trigonal NiCu$_2$ [P$\bar{3}$m1, trigonal]
functional: mBEEF
formation energy per atom: 0.03 eV atom⁻¹

monoclinic GaSbSe [Cm, monoclinic], at 4 GPa
functional: HSE06
calculated min. direct gap: 2.011 eV

triclinic C$_5$H$_8$BrIN$_2$OTe [P$\bar{1}$, triclinic]
functional: r2SCAN+D3(BJ)
V/N: 13.8 Å3/atom

cubic Mo$_4$Au$_3$O$_{12}$ [Im$\bar{3}$, cubic]
functional: r2SCAN
remark: doubtful
min. Au–1NN distance: 2.295 Å
maximum distance from Au to its first-shell neighbors: 2.295 Å

monoclinic Sr$_2$Ni$_2$As$_2$N [C2/m, monoclinic]
functional: PBEsol
density of states N(E) averaged over approximately E$_F$ ± 0.2 eV: 0.592 states/eV per atom
modulus of rigidity (Hill average): 34.60 GPa
isotropic Young's modulus in the Voigt–Reuss–Hill (VRH) scheme: 88.83 GPa
ν$_{VRH}$: 0.283
longitudinal wave velocity of the polycrystalline aggregate: 4.393 km/s
shear sound speed (polycrystalline): 2.414 km/s

Ba2CuNi3P8 [P-4m2]
functional: r2SCAN
V/N: 17.8 Å3/atom

tetragonal Hg$_2$SnSiAs$_4$ [I$\bar{4}$2m, tetragonal]
functional: LDA
density of states N(E) averaged over approximately E$_F$ ± 0.2 eV: 0.160 states/eV per atom

monoclinic BaSbAs$_2$ [C2/m, monoclinic]
functional: WC
remark: doubtful: it includes the strain energy of another functional's geometry
formation energy per atom: -0.66 eV atom⁻¹

tetragonal Hg$_2$SnS$_2$Te [I4/mmm, tetragonal]
functional: r2SCAN
ρ$_{calc}$: 7.847 g/cc
mean nearest-neighbor separation: 2.647 Å
cell parameter a: 4.284 Å
c-axis lattice parameter: 16.41 Å
⟨d⟩ from the Hg site to its 6 NNs: 2.932 Å

cubic ZrIrCo$_4$ [F$\bar{4}$3m, cubic]
functional: PBEsol
V/N: 12.5 Å3/atom

Fe6IrGa [R-3m]
functional: HSE06
density of states N(E) averaged over approximately E$_F$ ± 0.2 eV: 0.223 states/eV per atom
spin polarisation of the electronic states near the Fermi level: 19.70 %
maximum spin magnetic moment on a single atom: 3.278 μ_B

tetragonal Ba$_2$OSe [P4/nmm, tetragonal]
functional: r2SCAN
calculated band gap E$_g$: 2.50 eV

monoclinic CuZrF$_6$ [P2/c, monoclinic]
functional: SevenNet-l3i5 (machine-learned potential)
V/N: 15.4 Å3/atom

monoclinic CrCl$_2$ [P2$_1$, monoclinic]
functional: HISS
maximum spin magnetic moment on a single atom: 3.617 μ_B
observed: CrCl2 (distorted rutile, Pnnm): ordered moment 3.86 μB (for Cr)

tetragonal CrRu$_2$ZnN [P4/mmm, tetragonal]
functional: PBEsol+DMFT
largest local d moment surviving at long times in the paramagnet: 2.174 μ_B
maximum equal-time d-shell moment: 2.787 μ_B

BaNi2Sb2 [I4/mmm]
functional: PBEsol
formation energy per atom: -0.57 eV atom⁻¹

trigonal SnCdSe$_2$ [P3m1, trigonal], on the lattice of PbCdSe2
functional: GW (G0W0@HSE06)
calculated band gap E$_g$: 1.18 eV

rhombohedral Pd$_2$NiGe$_4$ [R$\bar{3}$m, rhombohedral]
functional: PBEsol
density of states N(E) averaged over approximately E$_F$ ± 0.2 eV: 0.392 states/eV per atom

triclinic Sr$_2$BiSbO$_2$S$_3$ [P1, triclinic]
functional: HSE06
V/N: 22.4 Å3/atom

tetragonal VFe$_2$Al [P4/mmm, tetragonal]
functional: WC
density of states N(E) averaged over approximately E$_F$ ± 0.2 eV: 0.483 states/eV per atom
Fermi-surface average of v$_F$: 1.864 10⁵ m/s

C8H10N2O6 [P1]
functional: LDA
calculated band gap E$_g$: 2.47 eV

monoclinic BaCaMn$_4$As$_4$ [Pm, monoclinic], +2% biaxial strain in the (001) plane, other dimensions held
functional: PBEsol+DMFT
largest local d moment surviving at long times in the paramagnet: 3.421 μ_B
maximum equal-time d-shell moment: 3.605 μ_B

CaMn2C2 [Fddd], spins alternating (010) planes
functional: v2-sregTM
density of states N(E) averaged over approximately E$_F$ ± 0.2 eV: 0.895 states/eV per atom
maximum spin magnetic moment on a single atom: 0.581 μ_B

hexagonal La$_3$Co$_2$NiSn$_3$ [P$\bar{6}$2m, hexagonal]
functional: r2SCAN
bulk modulus: 88 GPa